Computed values

1. Sc4GaS3 [I4/mmm]: isotropic Eliashberg theory in r2SCAN isotropic Eliashberg T_c (r2SCAN, SOC-corrected where applicable) 0.0 K
2. Bi3Mo2AsO12 [P1]: r2SCAN largest eigenvalue of κ_lat (r2SCAN, phonon BTE, T = 300 K) 1.96 W m⁻¹ K⁻¹
3. ZnAgCa [No. 12], (001) surface plane: r2SCAN surface energy γ 0.67 J/m²
4. NaRbO [No. 129]: the Bethe-Salpeter equation (on r2SCAN's bands) lowest singlet exciton binding energy from the Bethe–Salpeter equation 0.523 eV, singlet–triplet exchange splitting of the lowest exciton 94.5 meV, oscillator strength of the first bright exciton along its strongest polarization direction 3.187 per nm³, total oscillator strength per unit volume of the lowest-energy bright exciton 2.12 per nm³, offset above S_1 of the lowest singlet exciton that is not optically dark 0.000 meV, energy offset ΔE of the lowest optically bright exciton from the lowest singlet state 0.000 meV
5. SnTi2O6 [No. 136]: DD-r2SCANH with spin-orbit coupling computed E_gap 3.63 eV
6. half-Heusler MgLiAs: G0W0 from r2SCAN offset of the lowest direct bandgap above the fundamental bandgap in one-shot GW before excitonic corrections 0.50 eV
7. Au3Y3Sb4 [No. 220]: strained cells' stresses (r2SCAN) AMSET input longitudinal modulus 143 GPa
8. Ni4SrO8 [No. 166]: r2SCANh computed minimum vertical gap between the valence and conduction bands 1.20 eV, ρ_calc 4.56 g cm⁻³, formation energy ΔE_cp relative to the most competing phases 37 meV per atom